Q: What does DD-PBE0 on HSE06 geometries give for a V_Zn center in IGZO (No. 10) (Ga and Zn ordered in rows, charge -1, spin 1/2, about Cs symmetry, nucleus: O with 1 Zn at 2.02 Å and 3 In at 2.15 to 2.19 Å, 2.71 Å from the atom with the most spin) (remark: this charge is never the stable one; the sign means little, as η is near 1)?
A: The quadrupole coupling eQVzz/h of ¹⁷O is 1.08 MHz.

Q: What does HSE06-D3//r2SCAN+rVV10 give for dicobalt hexacarbonyl tert-butylacetylene adsorbed on α-quartz SiO2(0001) with 9.7 geminal silanols per nm² (coverage 0.70 per nm², intact) (remark: the same calculation in r2SCAN+rVV10 missed its lab check)?
A: The adsorption energy (negative if bound) is -0.78 eV.

Q: What does optB88-vdW//rev-vdW-DF2 give for the reaction C2H5* + O* → C2H4* + OH* on Mo(110) (remark: the same calculation in rev-vdW-DF2 missed its lab check)?
A: The activation barrier from the separately adsorbed reactants is 1.31 eV.

Q: What does LDA give for rutile TiO2 ((100) film strained 25% of the way to the lattice of RuO2, space group Pnnm, the ideal rutile cell's axes) (remark: not checked against measurements)?
A: The lattice constant a is 4.538 Å, the lattice constant b is 4.521 Å, the lattice constant c is 2.959 Å and the volume per formula unit is 30.35 Å³.

Q: What does RPBE give for an Ir_Al center in ruthenium aluminide (No. 221) (remark: not checked against measurements; it's magnetic in only some functionals)?
A: The formation energy relative to that of Ir's most stable site (extreme Ru-rich limit, where a native defect costs no energy) is 0.81 eV, the formation energy relative to that of Ir's most stable site (extreme Al-rich limit, where a native defect costs no energy) is 2.89 eV and the formation energy relative to that of Ir's most stable site (chemical potentials midway between their two extremes) is 1.85 eV.

Task: estimate the r²SCAN result for a free-standing 1.24 nm diameter [100] nanowire of TaAs (I41md) (24 atoms per repeat, as Ta12As12) (remark: partly reconstructed from the ideal cut; magnetic here, unlike the bulk, perhaps spuriously; its moments gain little, and may vanish with more k-points).
Answer: density of states at the Fermi level 0.293 states/(eV atom)

Task: estimate the rev-vdW-DF2 result for the reaction Ir(PF3)4* → Ir(PF3)3* + PF3* on Si-terminated IrSi(011) (axes b < a < c) (remark: this method missed its lab check).
Answer: activation barrier from the adsorbed reactant 0.19 eV

Q: What does a collision-limit estimate on PBE0-D3(BJ) give for the gas-phase reaction AlCl2(NH2) → AlCl(NH2) + Cl (remark: not checked against measurements)?
A: The log10 of an upper bound on the high-pressure rate constant in s⁻¹ (200 °C) is -36.1, the log10 of an upper bound on the high-pressure rate constant in s⁻¹ (300 °C) is -26.9 and the log10 of an upper bound on the high-pressure rate constant in s⁻¹ (400 °C) is -20.4.

Q: What does transition-state theory on HSE06-D3(BJ)//r2SCAN+rVV10 give for the reaction O-H* + AlMe2(OiPr) → O-AlMe2* + iPrOH (AlMe2(OiPr) = isopropoxodimethylaluminium) on a-Al2O3 (7.2 OH/nm²) (1.11 nm² cell, gas at 10 Pa) (remark: r2SCAN+rVV10 missed its lab check on sticking probabilities; an unconfirmed saddle; includes a surface proton's move; one patch of a glass that a learned potential made; the slab has a lower form; with estimated vibrations)?
A: The log10 of the net rate per site in s⁻¹, ignoring competing reactions (150 °C) is 4.4, the log10 of the net rate per site in s⁻¹, ignoring competing reactions (250 °C) is 4.3, the log10 of the net rate per site in s⁻¹, ignoring competing reactions (350 °C) is 4.3 and the log10 of the net rate per site in s⁻¹, ignoring competing reactions (450 °C) is 4.3.

Task: estimate the ωB97M-V/SMD//B3LYP-D4 result for the aqueous cleavage of the Si-Ge bond of SiH2(OH)-GeH3 (a cluster model of SiGe) by water (3 further explicit waters, in pure water, associative path) (remark: this method missed its lab check).
Answer: electronic energy of the reactant complex relative to the separated reactants -30.7 kJ/mol, electronic energy of the first transition state relative to the separated reactants (Si-O forms and 2 H transfers) 45.0 kJ/mol, electronic energy of the first intermediate relative to the separated reactants (adduct) 39.7 kJ/mol, electronic energy of the second transition state relative to the separated reactants (Si-Ge breaks) 42.5 kJ/mol, electronic energy of the second intermediate relative to the separated reactants (with the bond broken and a new group on the center) 16.6 kJ/mol and electronic energy of the third transition state relative to the separated reactants (2 H transfers) 32.9 kJ/mol

Q: What does rev-vdW-DF2 give for an adlayer of CHC on the Si-terminated (10-12) surface of NbSi2 (1.53 nm² cell) (remark: the surface itself rearranges; lies above a mixture of thinner and denser layers in rev-vdW-DF2)?
A: The work function (9.8 per nm²) is 3.58 eV and the mean Bader charge per adsorbate (9.8 per nm²) is -1.86 e.

Task: estimate the ωB97M-V//r2SCAN+rVV10 result for the reaction O-H* + Hf(NMe2)4 → O-Hf(NMe2)3* + HNMe2 (Hf(NMe2)4 = tetrakis(dimethylamido)hafnium) on a-HfO2 (6.7 OH/nm²) (1.19 nm² cell) (remark: r2SCAN+rVV10 missed its lab check on barriers; a lower path may exist; one patch of a glass that a learned potential made).
Answer: transition-state energy (relative to the separated reactants) -2.13 eV